Computed values

r2SCAN+rVV10 run on bare (110) face of tungsten, (diisopropylamino)silane adsorbed on a full inhibitor layer of butanethiol (bound by BuSH → C4H9* + S* + ½ H2; 2.7 per nm²), less one molecule per cell,, A = 1.48 nm² per cell finished: shortest distance from the molecule's Si to the surface's W = 2.54 Å, h(Si) of the precursor above the uppermost heavy atom of the unperturbed layer = -2.5 Å, net QTAIM (Bader) charge of the adsorbed species = -0.68 e